First-principles data

1L CuInP2S6 (CuInP2S6 structure type), ε_biaxial = +2%, optimized from a polar input structure, P along +z by DFT-LDA (remark: not checked against measurements) -> VBM relative to the vacuum level above -6.104 eV, CBM vs. vacuum (top surface) -4.495 eV
2L InSe in the parallel AbbA BccB structure, in-plane lattice strained -1% along both axes, site letters run upward, cations lowercase and anions uppercase by HSE06 on r2SCAN+rVV10 geometries (remark: not checked against measurements) -> E_VBM relative to the top-surface vacuum level, at k = Γ + 0.19(K − Γ) -6.223 eV, fraction of the VBM probability density in layer 1 from the bottom 50 %, fraction of the VBM probability density in layer 2 from the bottom 50 %, CBM at Γ vs. vacuum (top surface) -4.164 eV, layer 1 contribution to the CBM (layers counted from the bottom) 49 %, layer 2 contribution to the CBM (layers counted from the bottom) 51 %
5-layer stack of WS2 in AbA BcB CaC AcA CbC stacking, stacking notation starts at the bottom, capitals mark anions by HSE06 on r2SCAN+rVV10 geometries (remark: not checked against measurements) -> Γ-point valence band edge referenced to the upper vacuum level -5.588 eV, fraction of the VBM probability density in layer 1 from the bottom 3 %, fraction of the VBM probability density in layer 2 from the bottom 18 %, fraction of the VBM probability density in layer 3 from the bottom 37 %, fraction of the VBM probability density in layer 4 from the bottom 32 %, fraction of the VBM probability density in layer 5 from the bottom 10 %
a 4-layer stack of MoSe2 in AbA CaC AcA CbC stacking, sites lettered from the bottom, anions in capitals by optB86b-vdW (remark: not checked against measurements) -> VBM relative to the vacuum level above -5.250 eV, CBM vs. vacuum (top surface) -4.287 eV
AbA/BaB/AcA/CaC-stacked 4-layer WSe2, stacking notation starts at the bottom, capitals mark anions by rev-vdW-DF2 (remark: not checked against measurements) -> VBM relative to the vacuum level above -5.128 eV, CBM vs. vacuum (top surface) -4.055 eV
a bilayer of H-MoSTe (S-Mo-Te from the bottom) on MoSe2 in AbA CbC stacking, sites lettered from the bottom, anions in capitals, strained to a common lattice by DFT-LDA (remark: not checked against measurements) -> VBM relative to the vacuum level above -3.850 eV, CBM vs. vacuum (top surface) -3.560 eV
MoS2 (5 layers, AbA BcB CaC AbA BcB stacking order), stacking notation starts at the bottom, capitals mark anions by DFT-LDA (remark: not checked against measurements) -> VBM relative to the vacuum level above -5.536 eV, CBM vs. vacuum (top surface) -4.804 eV
stack of MoSe2, WSe2 and WSe2 (bottom to top) in AbA BaB CbC stacking, anion positions in capital letters, lowest plane first, strained to remove the lattice mismatch by rev-vdW-DF2 (remark: not checked against measurements) -> VBM relative to the vacuum level above -5.109 eV, CBM vs. vacuum (top surface) -4.039 eV
4-layer stack of H-MoTe2 in AbA BcB CbC BcB stacking, stacking notation starts at the bottom, capitals mark anions by DFT-LDA (remark: not checked against measurements) -> VBM relative to the vacuum level above -4.982 eV, CBM vs. vacuum (top surface) -4.238 eV
5-layer stack of BN in Ab Bc Cb Bc Ab stacking, stacking notation starts at the bottom, capitals mark anions by optB86b-vdW (remark: not checked against measurements) -> VBM relative to the vacuum level above -6.008 eV, CBM vs. vacuum (top surface) -1.928 eV
an antiparallel bilayer of PtSe2 in AbC AcB stacking, sites lettered from the bottom, anions in capitals by optB86b-vdW (remark: not checked against measurements) -> VBM relative to the vacuum level above -5.198 eV, CBM vs. vacuum (top surface) -4.675 eV
NbOI2-type NbOCl2 monolayer, under +4% biaxial strain, relaxed from a polar initial structure by r2SCAN+rVV10 (remark: not checked against measurements) -> valence band maximum relative to the vacuum above (at X) -6.102 eV, CB edge position (Y point) vs. top vacuum level -4.808 eV
stack of α-In2Se3-type In2S3 (fourfold side down), α-In2Se3-type In2S3 (fourfold side up) and α-In2Se3-type In2S3 (fourfold side up) (bottom to top) in AbBcA BaCcB CbAaC stacking, stacking notation starts at the bottom, capitals mark anions by rev-vdW-DF2 (remark: not checked against measurements; rough, as the gap is nearly or fully closed) -> VBM relative to the vacuum level above -4.578 eV, CBM vs. vacuum (top surface) -4.629 eV
parallel bilayer of CdI2-type ZnCl2 on H-MoTe2 in AbA CaB stacking, anion positions in capital letters, lowest plane first, strained to remove the lattice mismatch by DFT-LDA (remark: not checked against measurements) -> VBM relative to the vacuum level above -4.977 eV, CBM vs. vacuum (top surface) -3.729 eV
bilayer of GaSe-type Ga2SSe (Se-Ga-Ga-S from the bottom) on H-MoTe2 in AbA CaaC stacking, anion positions in capital letters, lowest plane first, strained to remove the lattice mismatch by r2SCAN+rVV10 (remark: not checked against measurements) -> valence band edge Ev(K) relative to the vacuum above the top surface -5.291 eV, fraction of the VBM probability density in layer 1 from the bottom 100 %, fraction of the VBM probability density in layer 2 from the bottom 0.00 %, CB edge position (K point) vs. top vacuum level -4.260 eV, layer 1 contribution to the CBM (layers counted from the bottom) 100 %, layer 2 contribution to the CBM (layers counted from the bottom) 0.00 %
monolayer α-In2Se3, εxx = εyy = -4%, geometry optimized from a polar structure, bottom metal CN = 4, top metal CN = 6 by HSE06 on r2SCAN+rVV10 geometries (remark: not checked against measurements; another form is lower than the polar one) -> VBM vs. upper vacuum level (at 0.12 of Γ→M) -6.640 eV, CBM at Γ vs. vacuum (top surface) -5.062 eV